First-principles data

compound  symmetry  case  theory  remark  result
gas-phase reaction Nb((CH₃)₃CN)(N(CH₃)₂)3 + SiH₂Cl₂ ⟶ Nb(SiH₂ClNC(CH₃)₃)(N(CH₃)₂)3Cl, an addition  -  -  ωB97M-V//ωB97X-D3(BJ)  not checked against measurements  molar reaction enthalpy Δ_rH at T = 298 K -85.9 kJ mol⁻¹; reaction Gibbs energy Δ_rG at 100 °C and 1 bar -9.1 kJ mol⁻¹; reaction Gibbs energy Δ_rG at 200 °C and 1 bar 10.9 kJ mol⁻¹; reaction Gibbs energy Δ_rG at 300 °C and 1 bar 30.6 kJ mol⁻¹; reaction Gibbs energy Δ_rG at 400 °C and 1 bar 50.1 kJ mol⁻¹
amorphous Ga-Zn-O with Ga:Zn = 1:1  -  O atom (bonded to 2 Ga and 2 Zn; 3.00 Å from the defect) at an O vacancy holding one H (charge +1; as H on metal; the missing O was bonded to 1 Ga and 2 Zn; nearest metals Zn at 2.0 Å, Ga at 2.1 Å, Zn at 2.3 Å, Ga at 2.9 Å and Ga at 3.2 Å)  LAK on r²SCAN geometries  such values missed their lab check; a learned potential made the glass  C_Q(¹⁷O) -3.62 MHz
β-Si₃N₄(0001) with surface densities of 6.0 nm⁻² for NH₂ and 6.0 nm⁻² for NH  -  band of the N-H stretch of weakly hydrogen-bonded NH bonded to two Si (3 modes per cell) at the reacting site before the step N-H* + HfBr4 → N-HfBr3* + HBr, A_cell = 1.5 nm²  r²SCAN+rVV10  not checked against measurements  absolute IR intensity A per cell (E-field perpendicular to the surface) 33 km/mol
the gas-phase protolysis Ga(C2H5)2(CH3O) + CH3OH → Ga(C2H5)(CH3O)2 + C2H6  -  -  transition-state theory with Eckart tunneling on ωB97M-V//ωB97X-D3(BJ)  this method missed its lab check on rates  base-10 logarithm of the limiting high-pressure rate constant k_∞ in cm³ molecule⁻¹ s⁻¹ at 100 °C -21.4; base-10 logarithm of the limiting high-pressure rate constant k_∞ in cm³ molecule⁻¹ s⁻¹ at 200 °C -20.1; base-10 logarithm of the limiting high-pressure rate constant k_∞ in cm³ molecule⁻¹ s⁻¹ at 300 °C -19.2; base-10 logarithm of the limiting high-pressure rate constant k_∞ in cm³ molecule⁻¹ s⁻¹ at 400 °C -18.4
alpha-cristobalite SiO₂ (101) surface, single silanol coverage 4.9 /nm²  -  reaction O-GeH3* + O3 → O-GeH2(OOOH)* (oxidant's insertion; following O-H* + Ge2H6 → O-GeH3* + GeH4; the grafted Ge is bonded to one O of the surface; GeH3 = germyl), lateral cell area of 1.63 nm²  r²SCAN+rVV10  not checked against measurements; one determinant describes ozone poorly  surface reaction barrier from the adsorbed reactant, E_act 0.15 eV; transition state energy with respect to the isolated reactants -0.20 eV; E_a,rev 2.90 eV; energetic span δE, max(E_j − E_i) with state j after state i 0.15 eV
substrate-free Hf₀.₅Zr₀.₅O₂ film with a thickness of 6 cation layers, cut parallel to the (001) plane of the polar Pca21 crystal  -  polar axis c, Hf and Zr in alternating planes, 1×2 cell, with 2 OH⁻ on the positive face and 2 H⁺ on the negative face, doped with 2 Lu for Hf and 1 O vacancy per 53 Å² cell, dopants in the outermost cation layer at the positive face  one-shot HSE06 on r²SCAN+rVV10 orbitals and geometries  not checked against measurements; includes a lasting rearrangement of the host  energy of solution of Lu from cubic bixbyite Lu₂O₃, releasing monoclinic HfO₂ -0.107 eV per Lu
H transfer from adsorbed CH₃OH to the surface, leaving adsorbed CH₃O, on Ir(111) already bearing 1.9 MeCp ligands per square nanometer  -  lateral cell area: 1.61 nm²  RPBE//rev-vdW-DF2  not checked against measurements  reaction energy at infinite separation of the adsorbed species 0.62 eV
single Pb atom on free-standing ML 1H-TaS₂ with one empty S column  -  at its adsorption site  rev-vdW-DF2  -  closest Pb–S distance 2.96 Å
amorphous Ga-Zn oxide (Ga:Zn = 1:2)  -  random O atom, defect-free  LAK with a full core hole on r²SCAN geometries  such values missed their lab check; a learned potential made the glass  O K-edge XANES onset at 0.25 Mb (mean of the 11 sites with 1 Ga and 2 Zn nearest neighbours, broadened by 1 eV, energy scale aligned to the measured ZnO peak) 532.12 eV; O K-edge XANES onset at 0.25 Mb (mean of the 18 sites with 1 Ga and 3 Zn nearest neighbours, broadened by 1 eV, energy scale aligned to the measured ZnO peak) 532.40 eV; O K-edge onset for O bonded to 4 Zn (σ = 0.25 Mb, 1 eV broadening, calibrated to expt. ZnO peak, avg. of 6 sites) 532.02 eV; site-averaged O K-edge XANES centroid (56 sites, range 528–548 eV, broadening 1 eV, aligned to the experimental ZnO peak) 538.61 eV; normalized first moment of the O K-edge XAS over 528–548 eV (1 eV broadening, energy axis aligned to the experimental ZnO peak, lowest of 56 sites) 538.19 eV; O K-edge absorption centroid (528–548 eV, 1 eV broadening, calibrated to the measured ZnO peak, maximum over 56 sites) 539.05 eV
the aqueous oxidation of the Si-Ge bond of Si(GeH3)3-GeH3 (a cluster model of SiGe) by H2SO5  -  3 further explicit waters, etchant at 1 mol/L, its parts already together, one-step oxidation  LC-ωPBE-D3(BJ)/SMD//B3LYP-D4  this method missed its lab check; the change with temperature is unreliable; ωB97M-V's barriers for Ge and SiGe are far above those from measured etch rates  log10 of the pseudo-first-order Eyring rate constant per bond in s⁻¹ at 80 °C and 1 mol/L preassociated etchant -12.3; log10 of the pseudo-first-order Eyring rate constant per bond in s⁻¹ at 130 °C and 1 mol/L preassociated etchant -10.3
NiSi2  Fm-3m  dissolved Cr, rich limits set by the pure elements or spontaneous vacancies, ignoring other compounds  r²SCAN  this method missed its lab check  Q (V_Ni mechanism, equilibrium, Ni-rich, from the most stable site) 5.48 eV; Si-rich equilibrium activation enthalpy of diffusion via V_Ni, with its most stable site as the zero of energy 4.85 eV
gaseous BClBr  -  name: bromochloroboron  binary-encounter-Bethe (BEB) theory on G0W0 levels//ωB97X-D3(BJ)  not checked against measurements  k_iz (Maxwellian, T_e = 2 eV) 2.8e-16 m³/s; k_iz (Maxwellian, T_e = 3 eV) 2.2e-15 m³/s; k_iz (Maxwellian, T_e = 5 eV) 1.4e-14 m³/s; k_iz (Maxwellian, T_e = 10 eV) 7e-14 m³/s
clean (1̄11)-oriented monoclinic HfO₂ surface  -  C atom (in C9H17N2Zr; bonded to 3 H and N; 1.6 Å above the adsorbate-free surface's top heavy atom) of the adsorbed product of the step ZrCp(NMe2)3 → Zr(C5H5)(NMe2)2* + NMe2*, adsorbate coverage of 0.76 per nm²  r²SCAN ΔSCF on r²SCAN+rVV10 geometries  its lab check passed, but had no case like this; the product may have lower forms  C 1s core ionization energy (relative to the vacuum level of the surface with no adsorbate, calibrated using one experimental peak) 291.07 eV
RuO₂ (ruthenium(IV) oxide)  P4₂/mnm, no. 136  decohesion between adjacent (101) planes, rutile phase, oxygen termination on both faces, cut through a 0.99 Å interlayer gap  r²SCAN+rVV10 on r²SCAN geometries  not checked against measurements; alternating moments, which are left out, would lower it  unrelaxed work of separation (both surfaces combined) 4.40 J/m²; peak cohesive stress in unrelaxed cleavage, approximated by the stress at r2SCAN's peak-stress opening 40.2 GPa
antipolar orthorhombic (Pbca) HfO2 with S on 1.56% of the anion sites  -  relaxed lattice, Hf₃₂O₆₃S simulation cell  DFT-LDA  not checked against measurements  energy difference from the polar Pca2_1 phase, E − E(Pca2_1) -20.3 meV per formula unit
a shorted capacitor of polar (Pca21) ZrO2 (111) between Ru(0001) electrodes  -  6 cation planes thick, hcp Ru strained to fit the film, abrupt single-domain model, polarization counted from cubic fluorite, with 1/2 O removed and 1/2 F added for each outermost cation at its top interface, polarized away from the top interface  PBEsol on r²SCAN+rVV10 geometries  not checked against measurements; includes any change in the interface's reconstruction  energy change from the stoichiometric interface (relative to O2 and F2 at 0 K, uncorrected) 0.04 eV per O replaced